| Crystal | Case | Functional | Remark | Result |
|---|---|---|---|---|
| single gas-phase pair of neutral C and Cu atoms | b = 0 trajectory on the lowest electronic state found, as a function of relative translational energy | scalar-relativistic Hartree-Fock | not checked against measurements | minimum interatomic separation R_min in a collision at 1 eV 1.489 Å; minimum interatomic separation R_min in a collision at 3 eV 1.371 Å; minimum interatomic separation R_min in a collision at 10 eV 1.162 Å; minimum interatomic separation R_min in a collision at 30 eV 0.935 Å; minimum interatomic separation R_min in a collision at 100 eV 0.703 Å; minimum interatomic separation R_min in a collision at 300 eV 0.528 Å |
| single gas-phase pair of neutral Ti and Y atoms | b = 0 trajectory on the lowest electronic state found, as a function of relative translational energy | scalar-relativistic PBE0 | not checked against measurements | minimum interatomic separation R_min in a collision at 1000 eV 0.570 Å; minimum interatomic separation R_min in a collision at 3000 eV 0.3913 Å |
| single gas-phase pair of neutral Br and Au atoms | b = 0 trajectory on the lowest electronic state found, as a function of relative translational energy | scalar-relativistic Hartree-Fock | not checked against measurements | minimum interatomic separation R_min in a collision at 1 eV 1.947 Å; minimum interatomic separation R_min in a collision at 3 eV 1.848 Å; minimum interatomic separation R_min in a collision at 10 eV 1.664 Å; minimum interatomic separation R_min in a collision at 30 eV 1.444 Å; minimum interatomic separation R_min in a collision at 100 eV 1.179 Å; minimum interatomic separation R_min in a collision at 300 eV 0.944 Å |
| an isolated pair of neutral P and Zr atoms | lowest electronic state found, head-on collision, by centre-of-mass energy | scalar-relativistic LDA | not checked against measurements | minimum interatomic separation R_min in a collision at 1 eV 1.660 Å; minimum interatomic separation R_min in a collision at 3 eV 1.609 Å; minimum interatomic separation R_min in a collision at 10 eV 1.479 Å; minimum interatomic separation R_min in a collision at 30 eV 1.279 Å; minimum interatomic separation R_min in a collision at 100 eV 1.021 Å; minimum interatomic separation R_min in a collision at 300 eV 0.767 Å |
| single gas-phase pair of neutral Nb and Os atoms | b = 0 trajectory on the lowest electronic state found, as a function of relative translational energy | scalar-relativistic MP2 | not checked against measurements; lacks spin-orbit coupling, which matters here; far from CCSD(T), as second order isn't enough | minimum interatomic separation R_min in a collision at 1 eV 1.557 Å; minimum interatomic separation R_min in a collision at 3 eV 1.533 Å; minimum interatomic separation R_min in a collision at 10 eV 1.466 Å; minimum interatomic separation R_min in a collision at 30 eV 1.344 Å |
| single gas-phase pair of neutral Br and Rb atoms | b = 0 trajectory on the lowest electronic state found, as a function of relative translational energy | scalar-relativistic ωB97M-V | not checked against measurements | minimum interatomic separation R_min in a collision at 1000 eV 0.623 Å; minimum interatomic separation R_min in a collision at 3000 eV 0.4385 Å |
| system of two uncharged Sc atoms in free space | b = 0 trajectory on the lowest electronic state found, as a function of relative translational energy | scalar-relativistic MP2 | not checked against measurements; far from CCSD(T), as second order isn't enough | minimum interatomic separation R_min in a collision at 10 eV 1.471 Å |
| an isolated pair of neutral Y and Mo atoms | lowest electronic state found, head-on collision, by centre-of-mass energy | scalar-relativistic PBE0 | not checked against measurements | minimum interatomic separation R_min in a collision at 1000 eV 0.656 Å; minimum interatomic separation R_min in a collision at 3000 eV 0.4679 Å |
| an isolated pair of neutral S and V atoms | lowest electronic state found, head-on collision, by centre-of-mass energy | scalar-relativistic CCSD(T) | not checked against measurements; less sure, as one determinant describes the pair poorly | minimum interatomic separation R_min in a collision at 30 eV 1.174 Å |
| single gas-phase pair of neutral Al and Mo atoms | b = 0 trajectory on the lowest electronic state found, as a function of relative translational energy | scalar-relativistic CCSD(T) | not checked against measurements | minimum interatomic separation R_min in a collision at 1000 eV 0.511 Å; minimum interatomic separation R_min in a collision at 3000 eV 0.3394 Å |
| an isolated pair of neutral H atoms | lowest electronic state found, head-on collision, by centre-of-mass energy | scalar-relativistic LDA | not checked against measurements | minimum interatomic separation R_min in a collision at 1 eV 0.3949 Å; minimum interatomic separation R_min in a collision at 3 eV 0.3615 Å; minimum interatomic separation R_min in a collision at 10 eV 0.2878 Å; minimum interatomic separation R_min in a collision at 30 eV 0.1935 Å; minimum interatomic separation R_min in a collision at 100 eV 0.0968 Å |
| single gas-phase pair of neutral Rb and Hf atoms | b = 0 trajectory on the lowest electronic state found, as a function of relative translational energy | scalar-relativistic PBE0 | not checked against measurements; lacks spin-orbit coupling, which matters here | minimum interatomic separation R_min in a collision at 1 eV 2.457 Å; minimum interatomic separation R_min in a collision at 3 eV 2.148 Å; minimum interatomic separation R_min in a collision at 10 eV 1.808 Å; minimum interatomic separation R_min in a collision at 30 eV 1.509 Å; minimum interatomic separation R_min in a collision at 100 eV 1.192 Å |
| single gas-phase pair of neutral Ti and Tl atoms | b = 0 trajectory on the lowest electronic state found, as a function of relative translational energy | scalar-relativistic ωB97M-V | not checked against measurements | minimum interatomic separation R_min in a collision at 300 eV 0.886 Å; minimum interatomic separation R_min in a collision at 1000 eV 0.649 Å; minimum interatomic separation R_min in a collision at 3000 eV 0.4616 Å |
| single gas-phase pair of neutral H and Ti atoms | b = 0 trajectory on the lowest electronic state found, as a function of relative translational energy | scalar-relativistic Hartree-Fock | not checked against measurements | minimum interatomic separation R_min in a collision at 1000 eV 0.1414 Å; minimum interatomic separation R_min in a collision at 3000 eV 0.0678 Å |
| an isolated pair of neutral B and Sc atoms | lowest electronic state found, head-on collision, by centre-of-mass energy | scalar-relativistic PBE0 | not checked against measurements | minimum interatomic separation R_min in a collision at 1 eV 1.491 Å; minimum interatomic separation R_min in a collision at 3 eV 1.356 Å; minimum interatomic separation R_min in a collision at 10 eV 1.131 Å; minimum interatomic separation R_min in a collision at 30 eV 0.924 Å; minimum interatomic separation R_min in a collision at 100 eV 0.706 Å; minimum interatomic separation R_min in a collision at 300 eV 0.4939 Å |
| an isolated pair of neutral Co and Ni atoms | lowest electronic state found, head-on collision, by centre-of-mass energy | scalar-relativistic LDA | not checked against measurements | minimum interatomic separation R_min in a collision at 1 eV 1.487 Å; minimum interatomic separation R_min in a collision at 3 eV 1.430 Å; minimum interatomic separation R_min in a collision at 10 eV 1.306 Å; minimum interatomic separation R_min in a collision at 30 eV 1.138 Å; minimum interatomic separation R_min in a collision at 100 eV 0.926 Å; minimum interatomic separation R_min in a collision at 300 eV 0.719 Å |
| single gas-phase pair of neutral Cd and Hg atoms | b = 0 trajectory on the lowest electronic state found, as a function of relative translational energy | scalar-relativistic LDA | not checked against measurements | minimum interatomic separation R_min in a collision at 1000 eV 0.758 Å; minimum interatomic separation R_min in a collision at 3000 eV 0.558 Å |
| single gas-phase pair of neutral B and Bi atoms | b = 0 trajectory on the lowest electronic state found, as a function of relative translational energy | scalar-relativistic PBE0 | not checked against measurements | minimum interatomic separation R_min in a collision at 300 eV 0.657 Å; minimum interatomic separation R_min in a collision at 1000 eV 0.4423 Å; minimum interatomic separation R_min in a collision at 3000 eV 0.2881 Å |
| single gas-phase pair of neutral Te and Ir atoms | b = 0 trajectory on the lowest electronic state found, as a function of relative translational energy | scalar-relativistic LDA | not checked against measurements | minimum interatomic separation R_min in a collision at 300 eV 1.010 Å; minimum interatomic separation R_min in a collision at 1000 eV 0.759 Å; minimum interatomic separation R_min in a collision at 3000 eV 0.559 Å |
| single gas-phase pair of neutral F and Zn atoms | b = 0 trajectory on the lowest electronic state found, as a function of relative translational energy | scalar-relativistic MP2 | not checked against measurements | minimum interatomic separation R_min in a collision at 1000 eV 0.4032 Å; minimum interatomic separation R_min in a collision at 3000 eV 0.2608 Å |
| an isolated pair of neutral P and In atoms | lowest electronic state found, head-on collision, by centre-of-mass energy | scalar-relativistic CCSD(T) | not checked against measurements | minimum interatomic separation R_min in a collision at 1 eV 1.890 Å; minimum interatomic separation R_min in a collision at 3 eV 1.762 Å; minimum interatomic separation R_min in a collision at 10 eV 1.554 Å; minimum interatomic separation R_min in a collision at 30 eV 1.307 Å; minimum interatomic separation R_min in a collision at 100 eV 1.024 Å; minimum interatomic separation R_min in a collision at 300 eV 0.796 Å |
| an isolated pair of neutral Na and Re atoms | lowest electronic state found, head-on collision, by centre-of-mass energy | scalar-relativistic CCSD(T) | not checked against measurements; lacks spin-orbit coupling, which matters here; less sure, as one determinant describes the pair poorly | minimum interatomic separation R_min in a collision at 1 eV 2.282 Å |
| single gas-phase pair of neutral Y and Bi atoms | b = 0 trajectory on the lowest electronic state found, as a function of relative translational energy | scalar-relativistic ωB97M-V | not checked against measurements; lacks spin-orbit coupling, which matters here | minimum interatomic separation R_min in a collision at 1 eV 2.200 Å; minimum interatomic separation R_min in a collision at 3 eV 2.088 Å; minimum interatomic separation R_min in a collision at 10 eV 1.872 Å; minimum interatomic separation R_min in a collision at 30 eV 1.602 Å; minimum interatomic separation R_min in a collision at 100 eV 1.279 Å |
| an isolated pair of neutral Ge and Ag atoms | lowest electronic state found, head-on collision, by centre-of-mass energy | scalar-relativistic r2SCAN | not checked against measurements | minimum interatomic separation R_min in a collision at 1000 eV 0.631 Å; minimum interatomic separation R_min in a collision at 3000 eV 0.4565 Å |